| compound | space group | case | theory | remark | result | experiment |
|---|---|---|---|---|---|---|
| SrNi4Ga2 | I4/mcm | - | r²SCAN | - | formation energy -0.30 eV/atom | - |
| MgPdF4 | - | (010) surface slab, ~13 Å slab cut parallel to {110} of the tetragonal parent structure, with H occupying the outermost F sites | HSE | - | theoretical energy band gap 0.00 eV | - |
| LaMn2B2 | Fmmm | - | MACE-MPA-0 (machine-learned potential) | doubtful: it relaxed to a cell whose proportions differ from the given one's by over 8% | volume 14.0 Å3/atom | - |
| Sr3MgP | Pm-3m | neutral Vac_{Sr}, 40-atom host supercell, chemical potentials taken from the elemental phases | optB88-vdW | - | formation enthalpy 1.91 eV | - |
| Ti3Fe2Al | P4/mmm | (101) surface, 5.6 Å film | MS0 | - | electron work function 3.82 eV | - |
| (100)-oriented Al2MoO6 surface | P42/mnm | film thickness 9.0 Å | LAK | - | ionization potential 7.65 eV | - |
| Ti5Au2Al | I4/mmm | (100) surface, 4.0 Å film | GGA-PBEsol | - | density of states within about 0.2 eV of the Fermi energy 1.548 states/eV per atom | - |
| magnesium cyanamide (MgCN2) | P63/mmc | Au_{Mg}, substituted fraction x = 1/18 | r²SCAN | - | cell parameter a 3.274 Å; c-axis lattice parameter 9.440 Å; mean distance between the dopant and its 6 nearest neighbours 2.367 Å; volumetric strain based on volume per atom 1.209 % | - |
| Ta5Rh4Pt | P4/mmm | - | HSE | - | theoretical energy band gap 0.00 eV | - |
| As14Be2Te19 | P1 | widely separated impurity pair | HSE06+D3(BJ) | - | theoretical HOMO-LUMO gap 0.189 eV | - |
| (11-20)-oriented Co5Pd3 surface | P3m1 | film thickness 3.9 Å | HSE | doubtful: the run may have ended in a false, metastable or unconverged electronic or spin state | density of states within about 0.2 eV of the Fermi energy 0.234 states/eV per atom; spin polarization near EF 13.55 %; largest local magnetic moment (spin contribution) 2.253 μ_B | - |
| Mg2MnI6 | P-31m | - | r²SCAN+rVV10 | - | compression modulus 19 GPa | - |
| arsenic trioxide (As2O3) | - | neutral Vac_{O} (site 1 of 3) in a sheet, 20 atoms/cell | GGA-PBEsol | - | theoretical largest eigenvalue gap in the neighborhood of the Fermi level 2.714 eV; theoretical HOMO-LUMO gap 2.714 eV | - |
| (11-20)-oriented V3Ru4Zn surface | R-3m | film thickness 6.3 Å | HISS | - | electron work function 4.78 eV | - |
| CoPd3 | R-3m | - | r²SCAN | - | magnetic moment per atom 0.75 μB/atom | CoPd3 (phase not stated): saturation moment per atom = 0.85 μB (extrapolated to 0 K and infinite field, magnetic induction) |
| SrZrPt2 | P4/mmm | - | GGA-PBEsol | - | volume 21.2 Å3/atom | - |